1. Sc6O in P-31m, -4.5% uniaxial strain along [0001], other dimensions held: SevenNet-l3i5 (machine-learned potential) (remark: without LO-TO splitting) highest optical phonon frequency at Γ 462 1/cm
2. rhombohedral cesium hexafluoroiodate(V) in R-3, biaxial ε∥ = -1%, (10-10) plane: PBEsol wavenumber of the lowest-lying optical phonon at the Brillouin zone centre (negative if imaginary) 26.93 1/cm, average electronic part of the relative permittivity 2.377, orientationally averaged refractive index in the long-wavelength limit 1.542
3. HfNiPtPd in Pmmm: r2SCAN mass density 15.00 g/cm³, mean NN distance 2.755 Å, lattice parameter a 3.884 Å, unit cell dimension b 3.909 Å, unit-cell edge length c 3.927 Å, average of the 12 shortest interatomic distances from the Ni site 2.763 Å
4. BaCo2B2 in I4/mmm: PBEsol wavenumber of the lowest-lying optical phonon at the Brillouin zone centre (negative if imaginary) 97.29 1/cm, basal-plane resistivity due to electron-phonon scattering at room temperature 20.61 μΩ cm, ρph(300 K) along c 33.32 μΩ cm, λ 0.238, electron mean free path λ (300 K) 9.513 nm
5. monoclinic Ag2 Ba2 S5 Se1 Y2 in Cm, lattice fixed to that of Ba2La2Ag2SeS5: r2SCAN mean NN distance 2.812 Å, average of the 6 shortest interatomic distances from the Y site 2.851 Å
6. orthorhombic Ga1 W1 in Cmcm: PET-MAD-S 1.6 (machine-learned potential) cell volume per atom 14.9 Å³ per atom
7. MgPd5As in P4/mmm: PBEsol density of states within about 0.2 eV of the Fermi energy 0.380 states/eV per atom
8. MgTiPt2 in P4/mmm: LDA E_f -0.93 eV atom⁻¹